Within mBEEF, a (10-10) slab of ScAuSn (~8 Å thick, indexed on the ordered crystal's axes, outermost Au replaced by Ag) is found to have a DOS near EF (about ±0.2 eV) of 0.619 states/eV per atom.